DFT results

r2SCAN+rVV10 gives the Wulff shape of rock salt (Fm-3m) ZnO (with water at a chemical potential of -1.0 eV from a free molecule's energy at 0 K, built from the faces (100), (110)) (remark: not checked against measurements) a fractional surface area of the (100) facets of 25 % and a fractional surface area of the (110) facets of 75 %.